DFT results

At the r2SCAN meta-GGA level, Sr4Mn2Ga2O11 (Cmmm) shows a theoretical band gap of 0.57 eV.
At the DFT (PBEsol) level, Ni4GaSi (Pmn21) shows a density of 8.40 g/cm³ and a states at Fermi level of 0.34 per eV per atom.